Computed values

rhombohedral ordered In0.4Sc0.6N in R-3m | PET-OMAD-S (machine-learned potential) | lowest optical phonon at the zone centre (negative if imaginary) 92.38 cm⁻¹
trigonal ordered In0.75Ga0.25Se0.5S0.5 in P3m1, +1.5% biaxial strain parallel to (0001) | r2SCAN+D3(BJ) | mean electron effective mass 0.15 electron masses
cubic perovskite PbBaO3 | PBEsol (remark: doubtful) | density of states within about 0.2 eV of the Fermi level 0.114 states/eV per atom
monoclinic In2S3 in Cc | LDA (remark: doubtful: it includes the strain energy of another functional's geometry) | formation energy -0.63 eV per atom [measured: In2S3 (I41/amd): formation enthalpy = -355.6 kJ/mol (298 K)]
hexagonal Pr2O3, biaxially strained by +2% in the (10-10) plane, cell otherwise fixed | PBE | density of states within about 0.2 eV of the Fermi level 1.984 states/eV per atom | spin polarisation near the Fermi level 100 % | largest spin moment on one atom 1.883 μB | energy relative to the unstrained cell 8.749 meV/atom | mean in-plane stress, positive in tension 4.564 GPa
LiBaBiTeO6 in F-43m | r2SCAN | lowest optical phonon at the zone centre (negative if imaginary) -234.2 cm⁻¹
tetragonal PbCs2GeI6 in P4/mmm | LDA | calculated band gap 0.82 eV
cubic PdSe2 in Pa-3 | r2SCAN | density of states within about 0.4 eV of the Fermi level 0.546 states/eV per atom